{"compound": "CaAu2Ga", "space_group": "Pnma", "method": "DFT (r2SCAN)", "permittivity at 633 nm (ε1)": -2.6, "permittivity at 633 nm (ε2)": 19}
{"compound": "Ca₃Sc₂ZrAs₆", "space_group": "C2/m", "method": "DFT (r2SCAN)", "field gradient Vzz (Sc) [×10²¹ V/m²]": -0.28, "field gradient's asymmetry (Sc)": 0.07, "quadrupole coupling size (Sc) [MHz]": 1.48, "highest NQR line (Sc) [MHz]": 0.316, "field gradient Vzz (Zr) [×10²¹ V/m²]": -0.32, "field gradient's asymmetry (Zr)": 0.16}